DFT results

With ωB97M-V//ωB97X-D3(BJ), we obtain for gaseous FeF (name: iron monofluoride) (remark: a ground state's spin is unsure) a ground-state spin multiplicity of 6.
With ωB97M-V//ωB97X-D3(BJ), we obtain for gaseous SnFBr2⁺ (cation of: dibromofluorotin) a ground-state spin multiplicity of 1.
With ωB97M-V//PBE0-D3(BJ), we obtain for gaseous Sn(tfac)2 (tfac: trifluoroacetylacetonato) a ground-state spin multiplicity of 1.
With ωB97M-V//ωB97X-D3(BJ), we obtain for gaseous RhCl(OH)⁻ (anion of: chloro(hydroxo)rhodium) a ground-state spin multiplicity of 3.